First-principles data

Formula & Symmetry & Functional & Result \\
\hline
tetragonal La₄Mg₅ intermetallic & I4/mmm & DFT (r2SCAN) & states at the Fermi level per eV per atom of its element (La 5d) 1.01; states at the Fermi level per eV per atom of its element (La 4f) 0.098 \\
hexagonal TiNbGaC (titanium niobium gallium carbide) & P6̄m2 & DFT (r2SCAN) & elastic constant (C11) 326 GPa; elastic constant (C12) 101 GPa; elastic constant (C13) 105 GPa; elastic constant (C33) 289 GPa; elastic constant (C44) 129 GPa \\
Cs2SeO3 & P-3m1 & r2SCAN shifted to the HSE06 gap & onset of direct absorption at 1 per μm 5.60 eV; computed onset above band gap 0.08 eV; onset of direct absorption at 10 per μm 5.64 eV; direct absorption at 589 nm 0.00 per μm; efficiency of an ideal solar cell 0.5 μm thick by direct absorption 0.0 % \\
orthorhombic GaBO₃ & Pnma & DFT (r2SCAN) & mean electron mass 0.53 electron masses \\